- Hf2Zr3Ge2Sb2 (Cmcm): r2SCAN+rVV10 magnetic moment 0.00 μB/atom
- Hf3O3N2 (Cmcm): r2SCAN B_0 194 GPa
- B1 GaN: r2SCAN lattice contribution to the thermal conductivity at 300 K, maximized over direction (Boltzmann equation, r2SCAN functional) 10.82 W/m·K
- Mg3CdSe4 (Pmn21), (110)-oriented surface: r2SCAN+rVV10 surface formation energy 0.56 J/m^2
- Zn2SiO4 (R-3): harmonic phonons in HSE06 (as a correction to r2SCAN's) one-dimensional root-mean-square displacement of oxygen at 298 K (HSE06) 0.092 Å, HSE06 oxygen phonon band center 504 cm⁻¹
- Pt2AuPb4 (R-3m): r2SCAN magnetic moment 0.00 μB/atom
- Sr2Cu3O5 (Cmmm), start: r²SCAN: DFT (r2SCAN) band gap of the r2SCAN starting point for G0W0 0.53 eV
- ilmenite NaSbO3 (R-3): DD-RSH-CAM with spin-orbit coupling computed E_g^dir − E_g (DD-RSH-CAM) 0.11 eV